Simulation summary

Crystal  Symmetry  Functional  Result
ordered Ba0.5Sr0.5Sn  Cmcm, #63  r2SCAN  Ba 5p electron count per atom (filled states) 6.0; band center ε_5p − E_F of occupied Ba states -14.10 eV; Sn 5s electron count per atom (filled states) 1.6; band center ε_5s − E_F of occupied Sn states -7.13 eV; Sn 5p electron count per atom (filled states) 3.6; band center ε_5p − E_F of occupied Sn states -1.83 eV
K8SnSb4  Fd-3m, #227  r2SCAN+rVV10  K 3p electron count per atom (filled states) 6.0; occupied K 3p band center relative to the valence band maximum -14.52 eV; Sn 5s electron count per atom (filled states) 1.4; occupied Sn 5s band center relative to the valence band maximum -7.11 eV; Sn 5p electron count per atom (filled states) 2.5; Sb 5s electron count per atom (filled states) 1.7
BaGa7  C2/m, #12  r2SCAN  Ba 5p electron count per atom (filled states) 5.9; band center ε_5p − E_F of occupied Ba states -14.22 eV; Ga 4s electron count per atom (filled states) 1.1; band center ε_4s − E_F of occupied Ga states -6.36 eV; Ga 4p electron count per atom (filled states) 2.1; band center ε_4p − E_F of occupied Ga states -3.75 eV
Sr2US4  Pbam, #55  r2SCAN+rVV10  U 6d electron count per atom (filled states) 2.3; U 5f electron count per atom (filled states) 2.9; occupied U 5f band center relative to the valence band maximum -0.95 eV; S 3p electron count per atom (filled states) 4.9; occupied S 3p band center relative to the valence band maximum -2.93 eV
Ti2MnIr2AgAl2  P-4m2, #115  r2SCAN  Ag 4d electron count per atom (filled states) 9.7; band center ε_4d − E_F of occupied Ag states -6.15 eV; Al 3p electron count per atom (filled states) 2.5; band center ε_3p − E_F of occupied Al states -3.89 eV
SrCaCdBr6  P-31c  r2SCAN+rVV10  Cd 4d electron count per atom (filled states) 10; occupied Cd 4d band center relative to the valence band maximum -6.87 eV; Br 4p electron count per atom (filled states) 5.7; occupied Br 4p band center relative to the valence band maximum -1.14 eV
Y2RuPdGa4  Amm2, #38  r2SCAN  Y 4d electron count per atom (filled states) 2.0; band center ε_4d − E_F of occupied Y states -2.50 eV; Ru 4d electron count per atom (filled states) 7.5; band center ε_4d − E_F of occupied Ru states -1.87 eV; Pd 4d electron count per atom (filled states) 9.2; band center ε_4d − E_F of occupied Pd states -3.64 eV
Pd5In2Al  Pbam  r2SCAN  Al 3p electron count per atom (filled states) 2.1; band center ε_3p − E_F of occupied Al states -3.84 eV
UFe5Sn  Pnma, #62  r2SCAN  U 6d electron count per atom (filled states) 3.3; band center ε_6d − E_F of occupied U states -2.76 eV; U 5f electron count per atom (filled states) 3.0; band center ε_5f − E_F of occupied U states -0.65 eV; Fe 3d electron count per atom (filled states) 6.7; band center ε_3d − E_F of occupied Fe states -2.48 eV
TaOsSb  F-43m, #216  r2SCAN  Ta 5d electron count per atom (filled states) 3.9; occupied Ta 5d band center relative to the valence band maximum -2.31 eV; Os 5d electron count per atom (filled states) 7.2; occupied Os 5d band center relative to the valence band maximum -2.62 eV; Sb 5s electron count per atom (filled states) 1.5; occupied Sb 5s band center relative to the valence band maximum -10.39 eV
PdSb2O6  P321, #150  r2SCAN  O 2p electron count per atom (filled states) 5.0; band center ε_2p − E_F of occupied O states -4.36 eV
MgMnSnS4  Imma, #74  r2SCAN  Mn 3d electron count per atom (filled states) 5.3; band center ε_3d − E_F of occupied Mn states -2.95 eV; Sn 5s electron count per atom (filled states) 1.2; band center ε_5s − E_F of occupied Sn states -9.02 eV; Sn 5p electron count per atom (filled states) 2.0; S 3p electron count per atom (filled states) 5.0